Cl-passivated Ge(001)-(2×1), reaction AsH3(g) + Cl* → AsH2* + HCl(g) (exchange with a surface group; the two bonds swap partners) at a surface Ge atom, cell cross-section 2.56 nm² parallel to the surface by r²SCAN+rVV10 (remark: the saddle covers only a later part of the step) → zero-point vibrational energy (ZPVE) correction to the barrier height, measured from the adsorbed state -0.01 eV, zero-point vibrational energy (ZPVE) correction to the TS energy, relative to the separated reactants 0.01 eV
fluorosilicate glass (SiOF) with 7% F (modelled as Si36F8O68), one Xe atom, at one cell's bottleneck, in a ring of 10 Si and 10 O atoms, centred 1.55 Å from the nearest atom of the undisturbed glass, closest contact Xe to F 2.80 Å by transition-state theory on r²SCAN+rVV10 (remark: not checked against measurements; the glass is a bond-switching model; uncertain by an order of magnitude or more; a real film may be far more permeable) → decimal logarithm of the permeability P (mol m⁻¹ s⁻¹ Pa⁻¹) of that simulation cell in the dilute-gas limit at 25 °C -50.6, decimal logarithm of the permeability P (mol m⁻¹ s⁻¹ Pa⁻¹) of that simulation cell in the dilute-gas limit at 200 °C -37.3, decimal logarithm of the permeability P (mol m⁻¹ s⁻¹ Pa⁻¹) of that simulation cell in the dilute-gas limit at 400 °C -30.5, decimal logarithm of the permeability P (mol m⁻¹ s⁻¹ Pa⁻¹) of that simulation cell in the dilute-gas limit at 900 °C -23.6
S on Se's site in free-standing monolayer GeSe (puckered) by rev-vdW-DF2 (remark: not checked against measurements) → neutral formation energy from α-S and solid Se -0.15 eV
rutile GeO2 (P42/mnm), Cd on Ge's site, charge 0, spin 1, about D2h symmetry, nucleus: Cd with 6 O at 2.04 to 2.06 Å, part of the defect and with the most spin by PBEsol on HSE06 geometries (remark: not a gapped ground state in this method; the isotropic part lacks core polarization) → ¹¹¹Cd isotropic hyperfine coupling constant 149 MHz, b(¹¹¹Cd) [A∥ = a + 2b] 3.70 MHz
4H-SiC(0001) with one OH on every top-layer Si atom, ordered monolayer of the aminosilane C6H17NSi (O-H* + R-SiMe2(NMe2) → O-SiMe2R* + HNMe2, R = ethyl), 1-molecule cell, 2.44 molecules/nm² by r²SCAN+rVV10 on rev-vdW-DF2 geometries (remark: this kind of calculation missed its lab check; on the hexagonally stacked one of this polytype's two terraces; such changes were mostly too negative; the uncoated slab has two close forms, which differ in work function) → WF shift vs. uncoated substrate (flat-band vacuum-level step) -0.15 eV
bare α-Al2O3(0001), reaction Zr(NMe2)4 → Zr(NMe2)3* + NMe2* (dissociative adsorption), 1.37 nm² cell by r²SCAN+rVV10 (remark: not checked against measurements) → reactant adsorption energy (negative if bound) -6.50 eV, reaction energy referenced to the separated reactants, for the most favorable site found -6.18 eV
InGaZnO4 in the amorphous state, Ga atom (bonded to 5 O; 3.28 Å from the defect) at an O vacancy with one H 3.5 Å away (charge -1; as H on metal; the missing O was bonded to 3 In and 1 Zn; the metals nearest to the vacant site are Zn at 1.5 Å, Zn at 1.7 Å, Zn at 1.8 Å, Zn at 2.4 Å and Zn at 3.2 Å) by r2SCAN (remark: not checked against measurements; a learned potential made the glass; metals trap two of the electrons, and in HSE06 such forms are almost never as stable as charge +1; includes a lasting rearrangement of the glass; without the cell's charged background, about 0.2 eV higher per unit of positive charge; with the core hole its sign may differ) → Ga 1s binding energy shift in the initial-state approximation, relative to the Ga mean in the pristine film 0.00 eV, defect-induced initial-state shift in the Ga 1s binding energy of the same atom 0.09 eV
N dangling bond backed by two Al and one Ga, with the N replaced by Se, near the SiO2/polar Al0.25Ga0.75N interfaces, 1.0 Å deep in Al0.25Ga0.75N, interface 2, N-face (000-1) Al0.25Ga0.75N/SiO2 by TASK (remark: one site in one model; one charge is only metastable; includes a wider rearrangement of the stack; its depth differs with its charge; the same calculation in HSE06 missed its lab check) → (+2/+1) charge transition level above the VBM of Al0.25Ga0.75N -0.29 eV, (+2/0) charge transition level above the VBM of Al0.25Ga0.75N -0.19 eV
a Si vacancy near the interface of Si4O5N2 on Si(001), 0.6 Å into the Si from interface 2, at a site bonded to 2 O + 2 Si by TASK (remark: one site in one model; shallow levels aren't counted; includes a wider rearrangement of the stack) → stable defect charge state q from VBM to CBM of Si 0.00 e
amorphous InGaZnO_x (In/Ga/Zn molar ratio 5/1/3), O atom (bonded to 3 In and 1 Zn at 2.12 to 2.19 Å), quenched sample no. 5, free of defects by r2SCAN (remark: such values missed their lab check; a learned potential made the glass) → ¹⁷O quadrupole coupling C_Q (eQV_zz/h) 2.14 MHz, asymmetry ηQ of the quadrupole coupling tensor 0.59
gallium zinc oxide (amorphous, 1 Ga per 1 Zn), O atom (bonded to 2 Ga and 2 Zn; 3.73 Å from the defect) at an O vacancy holding one H (charge -1; as H on metal; the missing O was bonded to 1 Ga and 3 Zn; nearest metals Zn at 1.7 Å, Zn at 1.9 Å, Ga at 2.2 Å, Zn at 2.6 Å and Ga at 3.2 Å) by r2SCAN (remark: such values missed their lab check; a learned potential made the glass; metals trap two of the electrons) → ¹⁷O quadrupole coupling C_Q (eQV_zz/h) 2.36 MHz, asymmetry ηQ of the quadrupole coupling tensor 0.89
ordered Hf0.5Zr0.5O2 (Pc), N_i, spin-polarized, total moment 1 μB at charge state +4 and 0 μB at charge state +3, not the lowest-energy structure but a metastable one at charge state +4 by HSE06 (remark: one charge is never the lowest (negative U); the host itself traps this carrier about as well) → charge-state transition level (+4/+3) referenced to the VBM 0.18 eV, charge-state transition level (+4/+3) under the CBM 5.44 eV
the reaction Si(CH3)3* → Si(CH3)2* + CH3* on Al/Cu-terminated θ-CuAl2(101) by harmonic transition-state theory on optB88-vdW//rev-vdW-DF2 (remark: the same calculation in rev-vdW-DF2 missed its lab check on barriers) → decadic logarithm of the forward rate coefficient in s⁻¹ at 200 °C 4.9, decadic logarithm of the forward rate coefficient in s⁻¹ at 300 °C 6.3, decadic logarithm of the forward rate coefficient in s⁻¹ at 400 °C 7.3, common logarithm of the rate constant of the back reaction in s⁻¹ per site, at 300 °C and unit coverages 7.5
antipolar orthorhombic (Pbca) HfO2 with Ca on 6.25% of the cation sites and compensating vacancies on 3.12% of the O sites, clamped to the polar phase's (001) plane at 0% biaxial strain, in its own lowest orientation, one quasi-random Hf30Ca2O62 cell by r2SCAN (remark: not checked against measurements) → shortest lattice parameter of the pseudocubic cell 5.034 Å, intermediate pseudocubic lattice parameter 5.089 Å, longest pseudocubic lattice parameter 5.257 Å
Si (Fd-3m) with Be on 0.781% of the Si sites (3.9×10²⁰ cm⁻³), periodic array of neutral dopants, at the undoped r2SCAN lattice, no spin-orbit coupling by TASK on r²SCAN geometries (remark: not checked against measurements) → retained spectral weight (unfolded band, Fermi surface) 61 %, Be contribution to the band at the Fermi level 6.5 %, host band weight on the substitution site before doping (at the Fermi surface) 0.8 %
additional germanium atom in the amorphous Ta2O5 matrix, Fermi energy at midgap by r²SCAN+rVV10 on r²SCAN geometries (remark: not checked against measurements; a learned potential made the glass) → equilibrium charge state 4 e
defect complex of C_O and H near the interface of amorphous SiO2 on amorphous InGaZnO4, distance from interface 1 into the amorphous SiO2: 1.2 Å by r2SCAN (remark: one site in one model; a nearby site is lower; a lower state of another sort isn't counted; includes a wider rearrangement of the stack; the passivant doesn't stay bonded at the defect; not checked against measurements) → dissociation energy for release of a free H atom, defect charge q = +3 in both initial and final states 4.00 eV
reaction Ru(tmm)(CO)2* → Ru(CO)2* + tmm* on Al/Ru-terminated RuAl(110), tmm: trimethylenemethane by harmonic transition-state theory on RPBE//rev-vdW-DF2 → decadic logarithm of the forward rate coefficient in s⁻¹ at 200 °C 9.2, decadic logarithm of the forward rate coefficient in s⁻¹ at 300 °C 10.0, decadic logarithm of the forward rate coefficient in s⁻¹ at 400 °C 10.6, common logarithm of the rate constant of the back reaction in s⁻¹ per site, at 300 °C and unit coverages 10.0
single In atom adsorbed on Pd(100) by transition-state theory on RPBE with PBEsol's prefactor (remark: the same calculation in r2SCAN+rVV10 missed its lab check on barriers; the slab's magnetism may be an artefact; the prefactor is assumed, and may be tenfold off) → rate constant kex(25 °C) per path for exchange with a surface atom 0.57 s⁻¹, rate constant kex(100 °C) per path for exchange with a surface atom 210 s⁻¹, rate constant kex(250 °C) per path for exchange with a surface atom 180000 s⁻¹, rate constant kex(400 °C) per path for exchange with a surface atom 7.8e+06 s⁻¹
elementary step Mo(acac)3* → Mo(CH3C(O)CC(CH3)O)(acac)2* + H* on Mo(110) with 4.6 CH3 nm⁻² preadsorbed, 1.75 nm² cell, acac: acetylacetonate by harmonic transition-state theory on RPBE//rev-vdW-DF2 (remark: may be too fast, as any rise to the separated fragments isn't counted; the reactant is unbound in this method, so this means little) → decadic logarithm of the forward rate coefficient in s⁻¹ at 200 °C 6.2, decadic logarithm of the forward rate coefficient in s⁻¹ at 300 °C 7.5, decadic logarithm of the forward rate coefficient in s⁻¹ at 400 °C 8.3
the gas-phase oxygen transfer Rh(C2H4)2(acac) + N2O → RhO(C2H4)2(acac) + N2, acac: acetylacetonate by ωB97X-D3(BJ) → molar reaction entropy ΔrS at T = 298 K and p = 1 bar 32.2 J/(mol K), ΔZPE of reaction -12.4 kJ/mol
alpha-gallium mononitride, Mg_Ga-Si_Ga complex, charge 0, C1 symmetry, local vibrational mode: the 2nd highest of 9, mainly a stretch of N-Si by r2SCAN (remark: may lie within the host's longitudinal optical band) → fraction of the mode's kinetic energy on one N atom 1.78 Å from the defect Si atom 0.58, proportion of the vibrational mode's kinetic energy localised on the silicon of the defect 0.15, proportion of the vibrational mode's kinetic energy carried by an N neighbour 1.79 Å away from the Si of the defect (greater share of 2 such neighbours) 0.02, fraction of the mode's kinetic energy on an N atom 1.79 Å from the defect's Si (smaller fraction of 2 such atoms) 0.02
wurtzite aluminium nitride (P63mc), Co_i, charge state -1, free-carrier scattering neglected, defect concentration 1 × 10²⁰ cm⁻³, directionally averaged by HSE06 (partly with r²SCAN force constants) + T-matrix and Boltzmann transport (remark: the same calculation in r2SCAN missed its lab check on dopants that give free carriers; the defect's scattering is probably a little low; from a small supercell, whose images affect the defect strongly) → lattice contribution to the thermal conductivity at 200 K 201 W m⁻¹ K⁻¹, lattice contribution to the thermal conductivity at 400 K 108 W m⁻¹ K⁻¹, lattice contribution to the thermal conductivity at 600 K 77.9 W m⁻¹ K⁻¹
TaSi2 (tantalum disilicide) (P6222), freestanding 1.61-nm-thick (10-10)-oriented thin film, 23 atomic layers, symmetric Si termination, as-cut d12 = 0.66 Å to the subsurface Si layer, T = 300 K, I ∥ [1-210] by RPBE on rescaled r²SCAN geometries (remark: not checked against measurements) → Sharvin conductance per width GSh/W at a Fermi-level offset of -0.2 eV 4.64 G₀/nm, Sharvin conductance per width GSh/W at a Fermi-level offset of -0.1 eV 4.66 G₀/nm, Sharvin conductance per width GSh/W at a Fermi-level offset of +0.1 eV 5.28 G₀/nm, Sharvin conductance per width GSh/W at a Fermi-level offset of +0.2 eV 4.59 G₀/nm
reaction Ru(dmbd)(CO)3* + O* → Ru(CH3C(CH2)C(CH2)CH2)(CO)3* + OH* on Ru(10-15) precovered with 5.9 O per nm², 1.69 nm² cell, dmbd: 2,3-dimethylbutadiene by RPBE//rev-vdW-DF2 (remark: the search may have missed a lower arrangement of the layer; the clean surface was searched harder than the layer; it binds differently on the clean surface; the clean surface's cell may differ in width) → coverage-induced shift of the transition-state energy from its clean-surface value, both relative to the gas phase 2.28 eV
amorphous InGaZnO_x (In/Ga/Zn molar ratio 1/2/1), O atom (bonded to 1 In, 1 Ga and 2 Zn at 1.86 to 2.15 Å), quenched sample no. 5, free of defects by r2SCAN (remark: such values missed their lab check; a learned potential made the glass) → ¹⁷O quadrupole coupling C_Q (eQV_zz/h) -2.89 MHz, asymmetry ηQ of the quadrupole coupling tensor 0.65
monoclinic ZrO2 (P21/c), vanadium (V, which isn't a vacancy) on Zr's site, charge -1, spin 1, about C1 symmetry by r²SCAN on HSE06 geometries → total spin-up minus spin-down population of the O atoms 0.09 electrons, total spin-up minus spin-down population of the V atoms 1.87 electrons, total spin-up minus spin-down population of the Zr atoms 0.04 electrons
reactant complex of the gas-phase abstraction Rh(EtCp)(CO)2 + O → Rh(cyclo[C(CH2CH2)CHCHCHCH])(CO)2 + OH, in the S = 1 spin state by r²SCAN-D4//ωB97X-D3(BJ) (remark: not checked against measurements) → enthalpy minus the summed enthalpies of the isolated reactants, all at 298 K -83.3 kJ/mol
reaction Ti(N(CH3)2)4* → Ti(CH3NCH2)(N(CH3)2)3* + H* on Si-terminated C54-TiSi2(111) precovered with 3.9 N(CH3)2 per nm², 1.82 nm² of surface per periodic cell by RPBE//rev-vdW-DF2 (remark: the search may have missed a lower arrangement of the layer; the reactant is unbound in this method, so this means little) → activation barrier relative to the adsorbed reactant 1.74 eV
reaction SiHN(C(CH3)(NCH3))(CH3)* → Me-amd* + SiH* on Ni/Si-terminated NiSi(010) (axes b < a < c), Me-amd: N,N'-dimethylacetamidinate by r²SCAN+rVV10//rev-vdW-DF2 (remark: the same calculation in rev-vdW-DF2 missed its lab check) → activation barrier relative to the adsorbed reactant 0.51 eV
perovskite-type SrZrO3 with 1 Sr on the Zr sublattice and 1 vacancy on the O sublattice per 8 formula units, most favorable arrangement found, cell and ions relaxed, space group P1, referred to pseudo-cubic axes a ≤ b ≤ c by LDA (remark: not checked against measurements) → lattice constant a 4.059 Å, cell parameter along the b axis 4.085 Å, unit-cell edge length c 4.115 Å, V/f.u. 68.23 Å³, avg. ∠M–X–M (X = anion linking MX₆ octahedra) 152.6 deg, largest departure of a unit-cell angle from 90° 0.8 deg
Pd on Ti's site in amorphous Ti42C17N41, mean over sites by RPBE on r²SCAN geometries (remark: not checked against measurements; a learned potential made the glass; some hops end in hardly any well; some hops differ from the host atom's; only 1 site gave a value; sites were chosen for an easy hop of the host's atom) → Ea(vacancy hop) − Ea(Ti self-hop), from barrier difference minus vacancy binding -0.56 eV